| compound | functional | remark | reaction threshold energy from thermochemistry at 0 K [eV] |
|---|---|---|---|
| dissociative ionization of gaseous NbBr by electron impact to form Nb⁺ + Br + 2 e⁻ | PBE0-D3(BJ)//ωB97X-D3(BJ) | not checked against measurements; includes a large, rough spin-orbit shift; an atom's spin-orbit lowering may be too small | 10.73 |